First-principles data

Calculations on MnH2BO3(OH) (P2_1) with PBE yield a crystallographic density D_x of 2.34 g cm⁻³, a formation energy with respect to competing phases of 69 meV atom⁻¹ and an atomisation energy per atom of 4.73 eV atom⁻¹. With r2SCAN+U, we obtain for Al2VO4(PO4) (C2) a crystallographic density D_x of 2.26 g cm⁻³ and a formation energy with respect to competing phases of 31 meV atom⁻¹.